With r²SCAN, we obtain for Zr8MoSn2 (space group Immm) a resistivity × MFP, worst axis of 29.7 ×10⁻¹⁶ Ω m² and a degree of spin polarization of the current of -2 %.
With r²SCAN, we obtain for Ni₆AlB₃ (space group Cmc2₁, No. 36) a 3d-projected local density of states at the Fermi level per eV per nickel atom of 0.47, a 3p-projected local density of states at the Fermi level per eV per aluminum atom of 0.24 and a 2p-projected local density of states at the Fermi level per eV per boron atom of 0.23.
Calculations on FrMn(HSO₄)(SO₄)·2H₂O (space group P1, No. 1) with r2SCAN+U yield an EFG tensor eigenvalue V_zz for Fr of 13.3 ×10²¹ V/m², a η_Q(Fr) of 0.96, an EFG tensor eigenvalue V_zz for Mn of 1.24 ×10²¹ V/m², a η_Q(Mn) of 0.47, a magnitude of the Mn quadrupole coupling constant of 9.91 MHz and a Mn NQR frequency ν_NQR (highest line) of 2.86 MHz.
Calculations on Au₅Sb (space group P4/mmm, No. 123) with r²SCAN yield an average Bader charge of Au of -0.13 e and an average Bader charge of Sb of 0.64 e.
Calculations on FePd₃ (space group I4/mmm, No. 139) with r²SCAN yield an ε″ (interband, 0.5 eV) of 41, an ε″ (interband, 0.75 eV) of 46, an ε″ (interband, 1 eV) of 50, an ε″ (interband, 1.25 eV) of 44, an ε″ (interband, 1.5 eV) of 41 and an ε″ (interband, 2 eV) of 30.
With HSE, we obtain for Ag₄(SO₄)Te (space group P2₁3, No. 198) a calculated bandgap of 1.8 eV.
With r²SCAN, we obtain for Fe₃Co₄Pt (space group P4/mmm, No. 123) an average Bader charge of Fe of 0.36 e, an average Bader charge of Co of -0.02 e and an average Bader charge of Pt of -1.03 e.
With r2SCAN+rVV10, we obtain for Ra₂CuUS₅ (space group Cmc2₁, No. 36) a largest magnetic moment from the spin density integrated over an atomic sphere of 1.24 μ_B and a ΔE (lowest non-altermagnetic order minus lowest altermagnetic order) of -4.3 meV per magnetic atom.